- Fe2CoZn (#123): PBE bulk elastic modulus 167 GPa
- Ba2Hf7S16 (#148): SevenNet-l3i5+D3(BJ) (machine-learned potential) bulk elastic modulus 80 GPa